1. MnAl (manganese aluminum) (Pm-3m): DFT (PBE) density of states within about 0.2 eV of the Fermi level 0.979 states/eV per atom, mean Fermi velocity 2.667 10⁵ m/s, spin polarisation near the Fermi level -81.96 %, largest spin moment on one atom 1.824 μB [experiment: MnAl (τ, P4/mmm): ordered moment 1.94 μB (for Mn)]
2. ZrNi2 (Fd-3m), at 3 GPa: DFT-LDA calculated band gap 0.00 eV
3. Cu3Au-type TaIr3: vdW-DF2 formation energy -0.66 eV per atom
4. KSrZrNbO6 (F-43m): SevenNet-l3i5 (machine-learned potential) (remark: without LO-TO splitting) highest zone-center phonon frequency 842 cm⁻¹